Computed values

NH3 adsorbed on Rh(111) with an Cl precoverage of 4.0 nm⁻² (slab area 1.01 × 10⁻¹⁴ cm² per cell) was studied in RPBE//rev-vdW-DF2 (remark: the same calculation in rev-vdW-DF2 missed its lab check on clean surfaces), where its adsorption energy E_ads (negative = bound) equals -0.50 eV and its shift in adsorption energy vs. the clean surface (positive if weaker) equals 0.09 eV. Within PBE0-D3(BJ)//ωB97X-D3(BJ), the gas-phase electron-impact dissociative ionization HfBr4 + e⁻ → Br⁺ + HfBr3 + 2e⁻ (remark: not checked against measurements) is found to have a minimum energy thermochemically required for the reaction at 0 K of 16.26 eV. Within DFT (r2SCAN), H at an interstitial site adjacent to a vacant Si site (H_i–Va_Si) in zinc-blende Si0.5Ge0.5 (an ordered alloy, charge 0, Cs symmetry, local vibrational mode: the highest of 3, mainly a stretch of Ge-H) (remark: a nearby empty level may soften the modes too much) is found to have a harm. freq. of 2049 1/cm, a harmonic mode frequency ω (64-site supercell, Brillouin zone sampled at one point) of 2001 1/cm and a harmonic vibrational frequency of the deuterated defect (H → D) of 1458 1/cm. gaseous Fe(PF3) (name: (trifluorophosphine)iron) was studied in ωB97M-V//ωB97X-D3(BJ), where its iron 4s content of the orbital containing the added electron in the relaxed negative ion equals 71 %, its iron 3d content of the orbital containing the added electron in the relaxed negative ion equals 20 %, its fraction of the excess-electron orbital not spanned by the occupied free-atom shells at the anion equilibrium geometry equals 6 % and its r.m.s. radius of the attached electron's orbital in the geometry-optimised anion equals 2.0 Å. Within RPBE//rev-vdW-DF2, B2 adsorbed on the Si-terminated CoSi2(111) surface (remark: the same calculation in rev-vdW-DF2 missed its lab check) is found to have an energy of formation from BH3(g) and H2(g) of -0.87 eV. Within harmonic transition-state theory on RPBE//rev-vdW-DF2, the cleavage of Si(CH3)(OC(CF3)(CHC(CF3)(O))) adsorbed on Ru(0001) into surface-bound SiOC(CF3)(CHC(CF3)(O)) and CH3 fragments is found to have a 200 °C forward rate constant, log10(k/s⁻¹) of 0.2, a 300 °C forward rate constant, log10(k/s⁻¹) of 2.4, a 400 °C forward rate constant, log10(k/s⁻¹) of 3.9 and a log10 of the reverse rate constant in s⁻¹ at 300 °C, per site at unit coverages of 7.3. A lattice Si atom given an initial recoil energy in silica (SiO2) (alpha-quartz phase, 4 bonds to oxygen, simulation cell of 180 atoms at 0 K, initial velocity roughly 3° from straight at a bond partner, 3° from head-on to a bonded neighbour and 109° from c, O atom 1.6 Å forward along the launch line and 0.1 Å off it) was studied in r2SCAN molecular dynamics (remark: this method missed its lab check in oxides), where its displacement threshold energy E_d for creating a stable defect of any kind equals 28.4 eV and its displacement threshold energy E_d for creating a Frenkel pair of any atom equals 28.4 eV. O-site As (As_O) in β-gallium oxide (-1 charge state, on the oxygen site with 3 gallium neighbors between 1.84 and 1.94 Å) was studied in DFT (r2SCAN) (remark: such values missed their lab check), where its initial-state O 1s BE shift vs. pristine bulk (one atom at 2.8 Å from the defect center, lower-valued of 2 distinct environments there) equals -0.81 eV, its initial-state ΔE_B(O 1s) w.r.t. perfect crystal (avg. of 2 atoms at r = 2.8 Å from defect center, higher-valued of 2 site types at this r) equals -0.60 eV, its initial-state O 1s core-level binding energy shift relative to the pristine crystal for an atom 2.9 Å from the defect center equals -0.80 eV, its initial-state O 1s core-level binding energy shift relative to the pristine crystal for an atom 3.0 Å from the defect center equals -0.66 eV, its initial-state ΔE_B(O 1s) w.r.t. perfect crystal (avg. of 2 atoms at r = 3.2 Å from defect center, lower-valued of 2 site types at this r) equals -0.43 eV and its O 1s BE shift vs. defect-free bulk in the initial-state approximation (single atom 3.2 Å from the defect centre, higher-valued of 2 environments at this distance) equals -0.38 eV.